| Formula | Symmetry | Case | Theory | Remark | Result |
|---|---|---|---|---|---|
| a free-standing (001) film of 6 cation layers cut from polar orthorhombic (Pca21) HfO2 | - | polar axis c, with 2 H2O taken up on each face per 26 Å² cell, faces named by its polarization as cut | PBEsol on r2SCAN+rVV10 geometries | not checked against measurements; the film left that phase as it relaxed, and what it became depends on the search; sensitive to the arrangement of H | vacuum level (VL) offset of the +P face with respect to the −P face -0.45 eV |
| H2O2* → OOH* + H* on Ir(111) with 2.5 Me-amd per nm² | - | 1.61 nm² cell, Me-amd: N,N'-dimethylacetamidinate | RPBE//rev-vdW-DF2 | any barrier to entering the layer is left out | E_TS relative to the gas-phase reactant 0.27 eV |
| NbSi2 | P6222 | dissolved Bi, rich limits set by the pure elements or spontaneous vacancies, ignoring other compounds | RPBE on r2SCAN geometries | the same calculation in r2SCAN missed its lab check | equilibrium activation energy Q for diffusion via Si vacancies in the Nb-rich limit, measured from its lowest-energy site 1.88 eV; activation energy for Si-vacancy-mediated diffusion at equilibrium under Si-rich conditions, referenced to the most stable site 2.67 eV |
| w-indium nitride | - | Hf substituting for In (Hf_In), q = +1 | HSE06 | - | smallest eigenvalue of the on-site force-constant matrix of Hf 24.7 eV/Å²; on-site force constant of Hf along the intermediate principal axis 26.8 eV/Å²; on-site spring constant k_max of hafnium in the direction of greatest stiffness 26.8 eV/Å² |
| amorphous In-Zn-O with In:Zn = 1:1 | - | O atom (bonded to 1 In and 3 Zn; 2.96 Å from the defect) at an O vacancy (charge +2; the missing O was bonded to 4 In; nearest metals In at 2.3 Å, In at 2.5 Å, In at 2.7 Å, In at 2.8 Å and Zn at 3.1 Å) | HSE06 on r2SCAN geometries | such values missed their lab check; a learned potential made the glass; includes a lasting rearrangement of the glass | nuclear quadrupole coupling constant C_Q of ¹⁷O 2.49 MHz |
| sublimation Au3(C5HF6N2)3(s) → Au3(C5HF6N2)3(g) (C5HF6N2 has SMILES FC(F)(F)c1cc(C(F)(F)F)[n-]n1) | - | molecular solid crystallizing in P-1, primitive cell containing 2 formula units | r2SCAN-D4//rev-vdW-DF2 | the same calculation in rev-vdW-DF2 missed its lab check on differences between like compounds | energy of sublimation in the static-lattice approximation 169.2 kJ/mol; molar enthalpy of sublimation at T = 298 K, taken as the electronic sublimation energy minus 2RT 164.3 kJ/mol; D4 London dispersion contribution to the sublimation energy (no vibrations) 108.6 kJ/mol |
| N diffusion into the Al/Ni-terminated NiAl(110) surface | - | N overlayer of areal density 5.7 nm⁻² (4 atoms per cell), most weakly held atom penetrating from its optimal site on the surface to its optimal site no more than 2.15 Å beneath it, remainder left adsorbed | BEEF-vdW on rescaled rev-vdW-DF2 geometries | not checked against measurements | overall classical barrier height (ZPE excluded) 1.56 eV |
| the second transition state in the aqueous cleavage of the Si-N bond of Si(NH2)(OH)2-N(SiH3)2 (a cluster model of silicon nitride) by two HF | - | 3 further explicit waters, etchant at 1 mol/L, its parts already together, associative path; at this point: Si-F forms and H transfer | ωB97M-V/SMD//B3LYP-D4 | - | Si-N WBO (bond to leaving group) 0.63; intrinsic atomic orbital (IAO) charge on the Si center 1.84 e; q_IAO(leaving N) -1.34 e; Wiberg bond order of the Si–F bond being formed 0.20 |